DFT results

GGA-PBEsol predicts that MnNi5 [Amm2] has a net spin moment of 0.92 Bohr magnetons per atom.

v2-sregTM gives Ca2Ni3CuSiGe [P3m1] (superlattice period 2 + 2) a density of states within about 0.4 eV of the Fermi energy of 0.519 states/eV per atom.

HISS gives UCuP2 [P4/nmm] a density of states within about 0.4 eV of the Fermi energy of 0.248 states/eV per atom, a spin polarization near the Fermi level of 27.10 % and a highest spin magnetic moment among all atomic sites of 1.904 Bohr magnetons.

RPA@PBEsol gives TiFe2Ga [P4/mmm] (remark: doubtful: it includes the strain energy of another functional's geometry) a heat of formation of -0.27 eV/atom.

GGA-PBEsol gives ordered Sr0.5Ca0.5AuZn [Pmc21] (superlattice period 1 + 1) a V/N of 21.7 Å^3/atom.

PET-MAD-S 1.6 (machine-learned potential) gives GaVO4 [P2/c] a V/N of 9.6 Å^3/atom.

r²SCAN predicts that LaScZr2P4 [P21/m] (superlattice period 2 + 2) has an average nearest-neighbor distance around Sc (CN = 6) of 2.741 Å and an average nearest-neighbor distance around La (CN = 6) of 2.872 Å.

HSE gives BiSbTe2Se2 [Cm] (superlattice period 1 + 1) a computed VBM–CBM gap of 0.85 eV.

r²SCAN gives CaCoRuSiGe [P4mm] (2 + 2 superlattice) a density of states within about 0.4 eV of the Fermi energy of 0.596 states/eV per atom.

rigid-ion Morse (force field) gives ordered Zr0.5Ti0.5GeO4 [P2/c] (superlattice period 2 + 2) a V/N of 11.4 Å^3/atom.

r²SCAN gives chalcopyrite CuGaSe2 a reciprocal of the direction-averaged inverse hole effective mass of 0.211 m_e. Measurements on it find a hole mass of 1.2 m_e.

MACE-MPA-0 (machine-learned potential) gives Mg2Zn2Cd2S4TeSe [Cm] (superlattice period 1 + 1) a heat of formation of -0.85 eV/atom.

GGA-PBEsol gives Er2Ir3Ga [R-3m] a mass density of 15.69 g cm⁻³, an average nearest-neighbor distance ⟨d_NN⟩ of 2.692 Å, a lattice constant a of 5.457 Å, a lattice parameter c of 12.07 Å and an average nearest-neighbor distance around Er (CN = 16) of 3.133 Å.

GGA-PBEsol gives Zr2Al [Cmcm] a heat of formation of -0.31 eV/atom.

r²SCAN predicts that MnZnMo2O8 [P2] (superlattice period 1 + 1) has a heat of formation of -2.12 eV/atom.

GGA-PBEsol predicts that InCl [Fm-3m] has a reciprocal of the direction-averaged inverse hole effective mass of 0.273 m_e.

r²SCAN gives Hf2AgN [P63/mmc] a computed VBM–CBM gap of 0.00 eV.

GGA-PBEsol predicts that TiCo2CuAl2 [Amm2] has a heat of formation of -0.46 eV/atom.

HSE predicts that Sc2CuAl3 [P3m1] has a computed VBM–CBM gap of 0.00 eV.

HSE gives Ba3STeSe [P2/m] (superlattice period 1 + 1) a V/N of 37.5 Å^3/atom.

rigid-ion Morse (force field) predicts that BaLiCuO2 [Imma] (1 + 1 superlattice) (remark: doubtful: it relaxed to a cell whose proportions differ from the given one's by over 8%) has a polycrystalline shear modulus in the Voigt-Reuss-Hill approximation of 19.86 GPa, a polycrystalline Young's modulus (Hill) of 52.72 GPa, a highest zone-center phonon frequency of the computed cell of 977.2 cm^-1, a polycrystalline Poisson's ratio ν (Hill average) of 0.327, a longitudinal sound velocity v_l (polycrystalline) of 3.958 km s⁻¹ and a transverse sound velocity v_t of the polycrystalline aggregate of 2.007 km s⁻¹.

PET-OMat-S (machine-learned potential) gives a nanosheet of Mn2Ga2Se5 (remark: not the ground state; doubtful: it includes the strain energy of another functional's geometry) a heat of formation of -0.50 eV/atom.

MS-B86bl predicts that rock-salt InSe [Fm-3m] has a density of states within about 0.4 eV of the Fermi energy of 0.449 states/eV per atom.

GGA-PBEsol predicts that VCrGaC [P-3m1] has a density of states within about 0.4 eV of the Fermi energy of 0.703 states/eV per atom.